Simulation summary

Calculations on MoBr4* → MoBr3* + Br* on Mo(110) already carrying 3.6 × 10¹⁴ C2H5/cm² (slab cell with a surface area of 1.12 nm²) with optB88-vdW//rev-vdW-DF2 (remark: the same calculation in rev-vdW-DF2 missed its lab check on clean surfaces' barriers; the saddle has no imaginary mode on a rigid slab; an earlier saddle may be higher; further bonds break past the saddle) yield an ETS relative to the gas-phase reactant of -4.68 eV.
Calculations on the reaction Ru(CH2CHCHCH2)(PhEt)* → Ru(CH2CHCCH2)(PhEt)* + H* on Ru(10-15) precovered with 5.9 CO per nm² (1.69 nm² cell, PhEt: ethylbenzene) with optB88-vdW//rev-vdW-DF2 (remark: the same calculation in rev-vdW-DF2 missed its lab check on clean surfaces' barriers; any barrier to entering the layer is left out) yield an ETS relative to the gas-phase reactant of -3.25 eV.
Calculations on the reaction Ir(MeCp)(chd)* → Ir(MeCp)* + chd* on Ir(111) precovered with 5.6 NH per nm² (1.61 nm² cell, chd: 1,3-cyclohexadiene) with RPBE//rev-vdW-DF2 (remark: the layer has a lower arrangement that the search missed; the search may have missed a lower arrangement of the layer; a lower path, on which other bonds change too, may exist; DFT didn't follow the whole path) yield an ETS relative to the gas-phase reactant of 2.69 eV.
Calculations on the reaction Rh(cod)(Cp)* → Rh(cyclo[CCH2CH2CHCHCH2CH2CH])(Cp)* + H* on Rh(211) precovered with 7.9 O per nm² (1.78 nm² cell, cod: 1,5-cyclooctadiene) with RPBE//rev-vdW-DF2 (remark: the barrier may be too high, as the path starts above the reactants' lowest state; the layer rearranges into a higher form than its reference, and a lower one may exist) yield an ETS relative to the gas-phase reactant of 3.16 eV and a difference in gas-referenced transition-state energy between the covered and clean surfaces (covered − clean) of 2.61 eV.
With RPBE//rev-vdW-DF2, we obtain for the reaction WOCl4* → WOCl3* + Cl* on Si-terminated tetragonal WSi2(112) precovered with 3.2 N(CH3)2 per nm² (1.24 nm² cell) (remark: the layer rearranges into a higher form than its reference, and a lower one may exist; any barrier to entering the layer is left out) an ETS relative to the gas-phase reactant of 1.31 eV.
Calculations on the reaction SiH3N(CH3)2* → N(CH3)2* + SiH3* on Si-terminated C54-TiSi2(111) precovered with 1.7 C6H6 per nm² (1.82 nm² cell) with optB88-vdW//rev-vdW-DF2 (remark: the same calculation in rev-vdW-DF2 missed its lab check on clean surfaces' barriers; the barrier may be too high, as the path starts above the reactants' lowest state; any barrier to entering the layer is left out) yield an ETS relative to the gas-phase reactant of -0.72 eV.
Calculations on the SiCl3–H bond-breaking step SiHCl3* → SiCl3* + H* on Si-terminated TaSi2(10-12) with 3.9 N(CH3)2 nm⁻² preadsorbed (slab cell with a surface area of 1.53 nm²) with RPBE//rev-vdW-DF2 (remark: the barrier may be too low, as DFT didn't follow the whole path) yield an ETS relative to the gas-phase reactant of 2.09 eV.
Calculations on the dissociation of adsorbed SiH3N(C(CH3)(NCH(CH3)2))(CH(CH3)2) into adsorbed iPr-amd and adsorbed SiH3 on the Ni/Si-terminated NiSi(010) surface (axes b < a < c) (iPr-amd: N,N'-diisopropylacetamidinate) with rev-vdW-DF2 (remark: this method missed its lab check; the surface itself rearranges; the barrier may be too low, as DFT didn't follow the whole path) yield an ETS relative to the gas-phase reactant of -1.35 eV.
Calculations on the Si2Cl6* → SiCl2SiCl3* + Cl* elementary reaction on Si-terminated ZrSi2 ((021) facet, axes c < a < b) with r²SCAN+rVV10//rev-vdW-DF2 (remark: the same calculation in rev-vdW-DF2 missed its lab check; DFT didn't follow the whole path) yield an ETS relative to the gas-phase reactant of -0.28 eV.
Calculations on *SiH2F2 → *SiH2F + *F on the Co/Si-terminated CoSi2(110) facet with optB88-vdW//rev-vdW-DF2 (remark: the same calculation in rev-vdW-DF2 missed its lab check; a lower path, on which other bonds change too, may exist; it probably has a faster way to split; a reactant or product has no intact minimum) yield an ETS relative to the gas-phase reactant of 0.54 eV.
Calculations on the reaction C2H2* → 2 CH* on Al/Co-terminated CoAl(110) precovered with 4.4 AlCl per nm² (slab cell with a surface area of 0.91 nm²) with optB88-vdW//rev-vdW-DF2 (remark: the same calculation in rev-vdW-DF2 missed its lab check on clean surfaces' barriers; the barrier may be too high, as the path starts above the reactants' lowest state; any barrier to entering the layer is left out) yield an ETS relative to the gas-phase reactant of -1.18 eV.
With RPBE//rev-vdW-DF2, we obtain for the surface reaction RhCl3(ads) → RhCl2(ads) + Cl(ads) on Al/Rh-terminated RhAl(110) initially covered with 11.9 H adatoms per nm² (slab cell with a surface area of 1.01 nm²) (remark: any barrier to entering the layer is left out) an ETS relative to the gas-phase reactant of -2.55 eV.
With RPBE//rev-vdW-DF2, we obtain for the surface reaction Rh(CH2CHCH2)(CO)2* → Rh(CH2CHCH2)(CO)* + CO* on the (011) face of MnP-type RhSi (lattice axes ordered b < a < c) with Si termination and 12.6 preadsorbed Si per nm² (slab cell with a surface area of 1.58 nm²) (remark: the barrier may be too high, as the path starts above the reactants' lowest state; the search may have missed a lower arrangement of the layer) an ETS relative to the gas-phase reactant of 0.59 eV.
Calculations on iodine transfer from adsorbed SiI2 to the Si-terminated (10-11) surface of hexagonal MoSi2 to form adsorbed SiI with RPBE//rev-vdW-DF2 yield an ETS relative to the gas-phase reactant of -1.58 eV.
Calculations on the reaction Ru(chd)(CO)3* → Ru(cyclo[CH2CHCHCHCHCH])(CO)3* + H* on Al-terminated RuAl(100) precovered with 14.9 Al per nm² (1.61 nm² cell, chd: 1,3-cyclohexadiene) with r²SCAN+rVV10//rev-vdW-DF2 (remark: the same calculation in rev-vdW-DF2 missed its lab check on clean surfaces' barriers; the layer is metastable) yield an ETS relative to the gas-phase reactant of 0.49 eV.
With RPBE//rev-vdW-DF2, we obtain for N(CH3)2 ligand loss, Al(N(CH3)2)2(C5H5)(ads) → Al(N(CH3)2)(C5H5)(ads) + N(CH3)2(ads), on the Al-terminated Ni2Al3(10-11) surface an ETS relative to the gas-phase reactant of -0.44 eV.
Calculations on the elementary step Si3H8* → SiH3SiH2SiH2* + H* on the Si termination of Mo3Si(110) at 17.0 nm⁻² O precoverage (slab cell with a surface area of 1.35 nm²) with rev-vdW-DF2 (remark: this method missed its lab check on clean surfaces' barriers; the layer has a lower arrangement that the search missed; the surface itself rearranges; counts from the reactant's rearranged layer; the top may be too high, as its layer is in a higher form than the reactant's; the search may have missed a lower arrangement of the layer; may include a further rebuilding of the surface; a lower path, on which other bonds change too, may exist) yield an ETS relative to the gas-phase reactant of 0.50 eV.
Calculations on the elementary step SiH3CH3* → SiH2CH3* + H* on the Si termination of NbSi2(10-12) at 16.3 nm⁻² F precoverage (slab cell with a surface area of 1.53 nm²) with rev-vdW-DF2 (remark: this method missed its lab check on clean surfaces' barriers; the layer has a lower arrangement that the search missed; the surface itself rearranges; the layer rearranges into a higher form than its reference, and a lower one may exist; may include a further rebuilding of the surface) yield an ETS relative to the gas-phase reactant of 1.24 eV.
With optB88-vdW//rev-vdW-DF2, we obtain for the SiH2CH3–H bond-breaking step SiH3CH3* → SiH2CH3* + H* on Si-terminated NiSi2(111) with 7.8 CO nm⁻² preadsorbed (slab cell with a surface area of 1.15 nm²) (remark: the same calculation in rev-vdW-DF2 missed its lab check on clean surfaces' barriers; the layer has a lower arrangement that the search missed; the surface itself rearranges; the layer is metastable) an ETS relative to the gas-phase reactant of 0.03 eV.
With RPBE//rev-vdW-DF2, we obtain for the reaction Cu(acac)2* → Cu(acac)* + acac* on Al-terminated θ-CuAl2(001) precovered with 1.1 acac per nm² (1.83 nm² cell, acac: acetylacetonate) (remark: the saddle has no imaginary mode on a rigid slab) an ETS relative to the gas-phase reactant of -1.88 eV.